{"formula": "a-HfO2/MgRu interface", "xc": "r2SCAN with HSE06 band edges", "remark": "a learned potential made the glass; doubtful", "hole barrier [eV]": 4.518}
{"formula": "MoPt on amorphous Al2O3", "xc": "r2SCAN with HSE06 band edges", "remark": "a learned potential made the glass; doubtful", "hole barrier [eV]": 3.718}